Computed values

Ru2Ir3Zn in P4/mmm, (110) surface, 3.8 Å film | r²SCAN | average nearest-neighbour interatomic distance: 2.507 Å | film thickness measured between the outermost atomic centers: 2.693 Å | separation of the closest pair of atoms: 2.422 Å
BiPbRu in Fdd2, No. 43 | PBEsol | formation energy per atom: 0.25 eV atom⁻¹